Computed values

Within HSE06 on r²SCAN geometries, a Ga atom (neighbours O at 1.83, 1.84, 1.84 and 1.90 Å; nearest metal Zn at 3.00 Å; 4.76 Å from the defect) at an O vacancy (charge +1; the missing O was bonded to 2 Ga and 1 Zn; nearest metals Ga at 1.8 Å, Zn at 2.4 Å, Ga at 3.0 Å, Ga at 3.1 Å and Ga at 3.2 Å) in a-Ga-Zn-O (cation ratio Ga:Zn = 2:1) (remark: not checked against measurements; a learned potential made the glass; this method's Ga and In couplings were 30 to 70% too small in two measured radicals; the isotropic part lacks core polarization; this form is never the stable one in HSE06) is found to have an isotropic hyperfine parameter for ⁶⁹Ga of 63.5 MHz, a principal hyperfine parameter A_ii(⁶⁹Ga), smallest by absolute value of 60.5 MHz, a ⁶⁹Ga HFC tensor principal value of intermediate magnitude of 60.9 MHz and a largest-magnitude principal component of the gallium-69 hyperfine interaction of 68.9 MHz.